Calculations on a Sc_{Mo} center in cubic Ba₂NbMoO₆ (Fm3̄m) (1 in 4) with PBEsol+DMFT yield a maximum long-time d-shell magnetic moment in the paramagnetic phase of 2.596 μ_B and a largest instantaneous d-shell magnetic moment of 2.814 μ_B.
With PBEsol+DMFT, we obtain for tetragonal CaCoF₄ (I4₁/a) a maximum long-time d-shell magnetic moment in the paramagnetic phase of 2.936 μ_B and a largest instantaneous d-shell magnetic moment of 2.947 μ_B.
Calculations on a Bi_{P} center in cubic Cr₆AlP (Pm3̄) (1 in 4) with PBEsol+DMFT yield a maximum long-time d-shell magnetic moment in the paramagnetic phase of 0.241 μ_B and a largest instantaneous d-shell magnetic moment of 2.020 μ_B.
Calculations on hexagonal La₃RhZn₃Ge₂ (P6̄2m) with PBEsol+DMFT yield a maximum long-time d-shell magnetic moment in the paramagnetic phase of 0.000 μ_B, a largest instantaneous d-shell magnetic moment of 1.139 μ_B and a m*/m_band of 1.010.